Simulation summary

[HSE06 hybrid DFT] wurtzite AlN [P63mc], Mg on Al's site next to Ti on Al's site, charge -1, spin 1/2, about Cs symmetry, nucleus: Al with 4 N at 1.84 to 1.90 Å, 3.12 Å from the atom with the most spin, mean of 2 alike: ²⁷Al C_Q = 3.10 MHz, η_EFG = 0.84, N↑ − N↓ in the atom's Voronoi cell = 0.002 electrons, spin-up minus spin-down s occupation in the atom's PAW sphere = 0.001 electrons, local p-channel spin population (PAW-sphere projection) = 0.001 electrons
[PBEsol on HSE06 geometries] alpha-alumina [R-3c], Pt_{Al} center, charge -1, spin 1, about C3 symmetry, nucleus: Al with 6 O at 1.89 to 1.95 Å, 2.71 Å from the atom with the most spin: ²⁷Al C_Q = 2.16 MHz, N↑ − N↓ in the atom's Voronoi cell = -0.003 electrons